DFT (r2SCAN) predicts that Au5SnSi [P4/mmm] has a cell volume per atom of 18.5 Å3/atom.
DFT (r2SCAN) gives MgPdGa [P-6m2] a cell volume per atom of 16.4 Å3/atom.